Within r2SCAN-D4/SMD//B3LYP-D4 with 12 explicit outer waters, the aqueous equilibrium [VOF3(H2O)]⁻ + F⁻ ⇌ [VOF4(H2O)]²⁻ (remark: the same calculation in ωB97M-V/SMD missed its lab check; the method's mean absolute error on like measurements is 1.9 log units) is found to have a common logarithm of the equilibrium binding constant at 25 °C of 2.1.

the complexation reaction [YF2(H2O)6]⁺ + F⁻ → [YF3(H2O)4] + 2 H2O in water was studied in PBE0-D3(BJ)/SMD//B3LYP-D4 with no outer waters (remark: the same calculation in ωB97M-V/SMD missed its lab check; the method's mean absolute error on like measurements is 8.8 log units), where its common logarithm of the equilibrium binding constant at 25 °C equals 15.8.

Within ωB97M-V/SMD//B3LYP-D4 with 12 explicit outer waters plus a DLPNO-CCSD(T) correction found without them, the anation of aqueous [HfCl4(H2O)2] by Cl⁻ to give [HfCl5(H2O)]⁻ and H2O (remark: the same calculation in ωB97M-V/SMD missed its lab check; the method's mean absolute error on like measurements is 2.3 log units) is found to have a common logarithm of the equilibrium binding constant at 25 °C of -3.2.

Within ωB97M-V/SMD//B3LYP-D4 with no outer waters, the aqueous ligand exchange [Fe(H2O)6]³⁺ + C7H3NO4²⁻ → [Fe(C7H3NO4)(H2O)3]⁺ + 3 H2O (ligand, in any protonation state: dipicolinate) (remark: this method missed its lab check; the method's mean absolute error on like measurements is 8.1 log units) is found to have a common logarithm of the equilibrium binding constant at 25 °C of 32.7 and a ΔrG° at 25 °C of -186.5 kJ mol⁻¹.